methylated amorphous SiO2 with 2.8 Si-CH3/nm² and 1.4 OH/nm² (model of SiOCH), reaction OH* + Hthd → thd* + H2O (Hthd = 2,2,6,6-tetramethyl-3,5-heptanedione (enol)), A = 1.45 nm² per cell by optB88-vdW//r2SCAN+rVV10 (remark: not checked against measurements; one patch of a glass that a learned potential made; the slab may have a lower form) => reaction energy (from the separated reactants to the separated products) -0.35 eV
Rh (elemental rhodium) (space group Fm-3m), Ru substituting for Rh at an intrinsic stacking fault (ISF) on (111) by r2SCAN (remark: this method missed its lab check) => change in the fault energy per 1% of sites (estimated for a dilute random solution) -4.7 mJ/m²
Si(OEt)4 adsorbed on Ru(0001), with a quarter layer of O in hcp hollows (2×2), not dissociated, surface concentration 0.99E14 cm-2 by rev-vdW-DF2 (remark: not checked against measurements) => adsorption energy (negative if bound) -1.21 eV
P_N at the 180° (10-10) domain wall in wurtzite GaN, IDB*-type inversion domain wall (zigzag), defect in the 0 charge state, areal defect density 1/99 Å⁻², flat-wall migration by r2SCAN on r2SCAN+rVV10 geometries (remark: not checked against measurements) => barrier for the wall to step through the defect (easier direction) 3.516 eV, barrier for the wall to step through the defect (harder direction) 3.601 eV, highest overall climb for the wall to pass the defect (easier direction) 3.706 eV, highest overall climb for the wall to pass the defect (harder direction) 3.723 eV, barrier for the same area of wall without the defect 3.418 eV
wurtzite AlN (space group P63mc), Si on N's site, charge +2, spin 3/2, about C3v symmetry, nucleus: Al with 4 N at 1.86 to 2.11 Å, 1 Si at 2.42 Å and 3 Al at 2.61 Å, 2.42 Å from the atom with the most spin by PBEsol on HSE06 geometries (remark: the isotropic part lacks core polarization) => isotropic ²⁷Al hyperfine coupling a -8.19 MHz, axial ²⁷Al hyperfine coupling b (A∥ = a + 2b) 2.81 MHz
fourth transition state in the aqueous cleavage of the Si-N bond of Si(NH2)3-N(SiH3)2 (a cluster model of silicon nitride) by HF with H3PO4, 3 further explicit waters, etchant at 1 mol/L, its parts already together, associative path; at this point: H transfer by ωB97M-V/SMD//B3LYP-D4 => Si-N Wiberg bond order (bond to the leaving group) 0.54, intrinsic atomic orbital charge on the central Si 1.76 e, intrinsic atomic orbital charge on the leaving N -1.20 e
V4Al23 (space group P63/mmc) by rev-vdW-DF2 => highest phonon frequency, without LO-TO splitting 411 cm-1, zero-point energy 0.044 eV/atom, vibrational entropy at 298 K per mole of formula units 671.1 J/(mol K)
zircon-type hafnium(IV) silicate, oxygen divacancy (VO–VO), charge -3, spin 1/2, about C1 symmetry, nucleus: O with 1 Si at 1.63 Å and 2 Hf at 2.11 to 2.19 Å, 2.19 Å from the atom with the most spin by PBEsol on HSE06 geometries => isotropic ¹⁷O hyperfine coupling a -3.98 MHz, axial ¹⁷O hyperfine coupling b (A∥ = a + 2b) -1.82 MHz, quadrupole coupling eQVzz/h of ¹⁷O -3.53 MHz, net spin on the atom (in its Voronoi cell) 0.048 electrons
the second intermediate in the aqueous cleavage of the Sn-O bond of Sn(OH)3-OGa(OH)2(H2O) (a cluster model of an oxide of In, Ga, Zn or Sn, such as IGZO or ITO) by H3PO4, 3 further explicit waters, etchant at 1 mol/L, a path on which the metal first binds the new group; at this point: with the bond whole and a new group other than water on the metal by ωB97M-V/SMD//B3LYP-D4 => Sn-O Wiberg bond order (bond to the leaving group) 0.38, intrinsic atomic orbital charge on the central Sn 1.97 e, intrinsic atomic orbital charge on the leaving O -0.83 e
diamond cubic Si (space group Fd-3m), Ga on Si's site next to interstitial Fe, charge 0, spin 3/2, about C3v symmetry, nucleus: Si with 4 Si at 2.34 to 2.36 Å, 4.79 Å from the atom with the most spin, mean of 3 alike by HSE06 (remark: the isotropic part lacks core polarization) => principal ²⁹Si hyperfine value (smallest in size) 2.54 MHz, principal ²⁹Si hyperfine value (middle in size) 3.16 MHz, principal ²⁹Si hyperfine value (largest in size) 3.26 MHz
Br atom transfer from adsorbed SiHBr3 to the Si-terminated (112) surface of tetragonal MoSi2, leaving SiHBr2* by rev-vdW-DF2 (remark: this method missed its lab check) => activation barrier from the adsorbed reactant 0.37 eV, energy of the transition state relative to the gas-phase reactant -0.14 eV
La on Mo's site in a stack of amorphous Al2O3 between Mo(110) electrodes, site coordinated to 3 Al and 10 Mo, 0.8 Å from the electrode's surface plane at interface 1, 8.9×10¹³ cm⁻² by r2SCAN (remark: one site in one model; includes a wider rearrangement of the stack; not checked against measurements) => formation energy at the electrode's Fermi level (against double hcp La and bcc Mo) 0.42 eV
amorphous oxide of In and Ga in the atomic ratio 1:1, Ga atom (bonded to 4 O; 3.95 Å from the defect) at an O vacancy (charge +2; the missing O was bonded to 2 In and 1 Ga; nearest metals In at 2.2 Å, In at 2.4 Å, Ga at 2.8 Å, Ga at 3.1 Å and Ga at 3.4 Å) by r2SCAN (remark: not checked against measurements; a learned potential made the glass; includes a lasting rearrangement of the glass; without the cell's charged background, about 0.2 eV higher per unit of positive charge; with the core hole its sign may differ) => initial-state Ga 1s binding-energy shift (relative to its element's mean in the defect-free film) 0.20 eV, initial-state Ga 1s binding-energy shift (relative to the same atom without the defect) 0.12 eV
amorphous indium gallium zinc oxide with an atomic ratio of In:Ga:Zn = 5:1:6, O atom (bonded to 2 In and 2 Zn; 3.62 Å from the defect) at interstitial H (charge +1; as a hydroxyl; nearest metals Zn at 2.6 Å, Ga at 2.7 Å, Zn at 2.8 Å, Zn at 2.8 Å and In at 2.9 Å) by r2SCAN (remark: such values missed their lab check; a learned potential made the glass) => quadrupole coupling C_Q of ¹⁷O -2.47 MHz, field-gradient asymmetry η 0.79
freestanding HfO2 membrane with (201) faces and 5 cation layers, derived from the antipolar orthorhombic Pbca polymorph, indices defined for lattice constants 10.0, 5.2, 5.0 Å, nothing adsorbed by r2SCAN on r2SCAN+rVV10 geometries (remark: not checked against measurements) => energy of the crystal that it was cut from relative to the bulk monoclinic (P21/c) phase 44.1 meV per cation
reaction IrO(chd)* → Ir(chd)* + O* on Ir(111), chd: 1,3-cyclohexadiene by optB88-vdW//rev-vdW-DF2 (remark: this method puts whole depositions too far uphill) => reaction energy (each species adsorbed separately) -0.22 eV